We ran GW (G0W0@PBE) on ordered AlAs$_{0.5}$P$_{0.5}$ (P3m1) (superlattice with 1/1 periodicity) and found that its theoretical energy gap is 2.4 eV.